DFT results

monoclinic Ru<sub>2</sub>O<sub>5</sub> [C2/c, no. 15]
functional: r2SCAN meta-GGA
field gradient Vzz (Ru): 2.84 ×10²¹ V/m²
field gradient's asymmetry (Ru): 0.84
quadrupole coupling size (Ru): 31.6 MHz
highest NQR line (Ru): 8.57 MHz

orthorhombic Mg<sub>2</sub>MoGa<sub>3</sub> [Cmcm, no. 63]
functional: r2SCAN meta-GGA
nearest neighbours (Ga–Ga): 2.55 Å
nearest neighbours (Mo–Ga): 2.57 Å
nearest neighbours (Mg–Ga): 2.90 Å

monoclinic KLiBeCl<sub>4</sub> [P2<sub>1</sub>/m, no. 11]
functional: r2SCAN + SOC
r2SCAN gap with the coupling: 6.03 eV

YMn3(BO3)4 [R3]
functional: r2SCAN+U
Curie temperature: 65 K
mean field temperature: 125 K
Curie Weiss temperature: 125 K
magnon bandwidth: 30 meV
spin wave stiffness: 28 meV Å²
exchange stiffness: 0.67 pJ/m

tetragonal LaRhP [I4<sub>1</sub>md, no. 109]
functional: r2SCAN meta-GGA
reflectance (450 nm): 44 %
reflectance (550 nm): 51 %
reflectance (633 nm): 51 %
reflectance (650 nm): 49 %

trigonal Ca<sub>2</sub>Y [P-3m1, no. 164]
functional: r2SCAN meta-GGA
field gradient Vzz (Ca): -0.75 ×10²¹ V/m²
field gradient's asymmetry (Ca): 0.00
quadrupole coupling size (Ca): 0.740 MHz
highest NQR line (Ca): 0.158 MHz
field gradient Vzz (Y): 3.31 ×10²¹ V/m²
field gradient's asymmetry (Y): 0.00

trigonal CaAlSiH [P3m1, no. 156]
functional: r2SCAN shifted to the HSE06 gap
refractive index at long wavelengths: 3.44
electronic permittivity: 11.8
refractive index at 589 nm: 4.43
birefringence at long wavelengths: 0.232
birefringence at 589 nm: 0.474
onset of direct absorption at 1 per μm: 1.69 eV

TaRu2Zn [P4/mmm]
functional: r2SCAN meta-GGA
states at the Fermi level per eV per atom of its element (Ta 5d): 0.36
states at the Fermi level per eV per atom of its element (Ru 4d): 0.60
states at the Fermi level per eV per atom of its element (Zn 3d): 0.023

La2MgAg4Zn3 [P-4m2]
functional: r2SCAN meta-GGA
unscreened plasma energy of free electrons: 4.96 eV
least unscreened plasma energy over polarisations: 4.71 eV
lowest plasmon: 10.24 eV
plasmonic quality −ε1/ε2 at 633 nm: 0.91
sunlight absorbed by an opaque piece: 29 %
daylight through a 10 nm film: 39 %

YCu3Zn2 [Cmmm]
functional: r2SCAN meta-GGA
volume: 15 Å³/atom

tetragonal CaMnRhP<sub>2</sub> [I-4m2, no. 119]
functional: r2SCAN meta-GGA
magnetic moment: 0.0 μB/atom

triclinic C<sub>9</sub>H<sub>16</sub>O<sub>4</sub> [P-1, no. 2]
functional: r2SCAN+rVV10
electron density of states mass: 12 m_e
effective density of conduction states at 300 K: 1e+21 per cm³
distance to the next conduction band: 0.05 eV
hole mass: 33 m_e
hole density of states mass: 13 m_e
effective density of valence states at 300 K: 1.2e+21 per cm³

PuAm2O6 [P-3m1]
functional: r2SCAN+U
interband ε2 (3 eV): 1.4
interband ε2 (5 eV): 4.1

monoclinic RuCrSr2O6 [C2/m, no. 12]
functional: r2SCAN+U
electron effective mass: 1.80 m_e

hexagonal Zr<sub>2</sub>PdGa<sub>3</sub> [P6<sub>3</sub>/mmc, no. 194]
functional: r2SCAN meta-GGA
absorption of a small sphere in water (400 to 700 nm): 14 μm²/μm³
absorption of a small sphere in water (700 to 1350 nm): 5.6 μm²/μm³

tetragonal Zr<sub>2</sub>CoRu [P4/mmm, no. 123]
functional: r2SCAN meta-GGA
shear modulus: 75.0 GPa
Young's modulus: 195 GPa
Poisson ratio: 0.30
density: 8.39 g/cm³
hydrostatic bulk modulus: 161 GPa
universal anisotropy index: 0.17